DFT results

* HfV$_5$W$_2$ (I4/mmm, No. 139): DFT (PBEsol) bulk modulus K 208 GPa
* SnCd$_4$SeTe$_4$ (R3m, No. 160): PBEsol+D3(BJ) directionally averaged hole effective mass (harmonic mean) 0.303 m_e
* BaRh2Sb2 (I4/mmm): DFT (PBEsol) formation enthalpy -0.67 eV atom⁻¹
* Sc$_2$Zr$_2$FeRuCo$_2$ (I4mm, No. 107), -1.2% equibiaxial strain in (001): r2SCAN meta-GGA mean atomic volume 15.6 A^3/atom
* LaZn$_2$InGe (Imm2, No. 44): DFT-LDA calculated VBM–CBM gap 0.00 eV
* TiW3 (Immm): DFT (PBEsol) (remark: without LO-TO splitting) highest phonon wavenumber at q = 0 (without LO–TO splitting) 302 cm^-1
* GdIr$_2$Ga$_2$ (I4/mmm, No. 139), +2% uniaxial deformation along [001], cell otherwise fixed: MS-B86bl DOS near E$_F$ (about ±0.2 eV) 0.496 states/eV per atom, spin polarisation of the electronic states near the Fermi level -9.36 %, maximum spin magnetic moment on a single atom 6.892 μ_B, E$_{strained}$ − E$_{unstrained}$ 4.434 meV/atom, applied uniaxial stress (σ > 0 for tension) 3.809 GPa
* AlBAs2 (R3m): DFT (PBEsol) mean atomic volume 18.2 A^3/atom
* BaAg$_2$GaGe (I4mm, No. 107): r2SCAN meta-GGA bulk modulus K 60 GPa
* Mg$_3$GeC$_2$N$_6$ (C2/m, No. 12): DFT-LDA mean electronic dielectric constant ε$_∞$ 4.248, long-wavelength index of refraction (isotropic average) 2.061
* Hg$_3$ZnSeTe$_3$ (Cm, No. 8): MACE-MPA-0 (machine-learned potential) mean atomic volume 33.6 A^3/atom
* Pt3P2 (P-4m2): DFT (PBEsol) formation enthalpy -0.30 eV atom⁻¹
* FeGa (Pm-3m): HSE06 hybrid DFT DOS near E$_F$ (about ±0.2 eV) 0.652 states/eV per atom, spin polarisation of the electronic states near the Fermi level -63.08 %
* Al$_6$PAs$_5$ (P-4m2, No. 115), 4 GPa: PBEsol+D3 calculated lowest direct band-gap energy E$_{dir}$ 1.225 eV
* Ge$_3$C (P3m1, No. 156): DFT (PBEsol) Vickers hardness H$_V$ from an empirical formula 7.440 GPa, polycrystalline longitudinal sound velocity 5.324 km s⁻¹, polycrystalline shear wave velocity 2.959 km s⁻¹, Debye temperature from elastic wave velocities 381.9 K
* KAl$_2$NbO$_6$ (C2/m, No. 12): DFT (PBEsol) (remark: doubtful) electron band mass 1.90 m_e